{"formula": "L12 Pd3Ti", "xc": "revPBE", "remark": "doubtful", "DOS within ~0.2 eV of E_F [states/eV per atom]": 0.381}
{"formula": "Pd2GeSi", "sg": "P2_1/m", "xc": "PBEsol", "mean bond length between the Pd site and its 10 nearest neighbours [angstrom]": 2.692}
{"formula": "ZnHgI4", "case": "isolated sheet", "xc": "LDA", "E_vac − E_VBM [eV]": 6.1}
{"formula": "delafossite AgLuO2", "case": "+1.5% axial strain in the [11-20] direction", "xc": "optB88-vdW", "remark": "without LO-TO splitting", "highest optical phonon frequency at Γ [cm^-1]": 587}
{"formula": "LaBiTe3", "sg": "Cmcm", "xc": "PBE", "ρ [g/cm^3]": 6.643, "mean nearest-neighbor separation [angstrom]": 3.053, "length of lattice vector a [angstrom]": 6.055, "length of lattice vector b [angstrom]": 14.74, "c-axis lattice parameter [angstrom]": 8.187, "mean bond length between the Bi site and its 3 nearest neighbours [angstrom]": 3.027}
{"formula": "MoS2", "case": "sheet", "xc": "PBE", "length of lattice vector a [angstrom]": 3.183, "mean nearest-neighbor separation [angstrom]": 2.413, "distance between the outermost atomic planes [angstrom]": 3.127, "smallest first-neighbour distance of molybdenum [angstrom]": 2.413, "longest Mo–neighbour distance in the first coordination sphere [angstrom]": 2.413}
{"formula": "CdBrI", "sg": "P-4m2", "xc": "PET-OMAD-S+D3(BJ) (machine-learned potential)", "cell volume per atom [Å³/atom]": 34}
{"formula": "ScGaAs2O8", "sg": "P-4", "case": "on the lattice of ScGaP2O8", "xc": "HSE06", "calculated band-gap energy [eV]": 5.8}
{"formula": "aluminum thiophosphate (AlPS4)", "sg": "I222", "case": "under biaxial strain of +2.4% in the (001) plane, other dimensions fixed", "xc": "rev-vdW-DF2", "remark": "without LO-TO splitting", "highest optical phonon frequency at Γ [cm^-1]": 552}
{"formula": "Ga2Cd3Pt3", "sg": "Pmm2", "xc": "r2SCAN+rVV10", "calculated band-gap energy [eV]": 0.0}
{"formula": "chalcopyrite copper gallium sulfide", "observed": "melting point = 1553 K", "xc": "PBEsol", "temperature of fusion (T_fus) [K]": 1330}
{"formula": "Li4OI2", "case": "isolated sheet, under an in-plane biaxial strain of +0.75%", "xc": "HSE06", "E_vac − E_VBM [eV]": 6.7}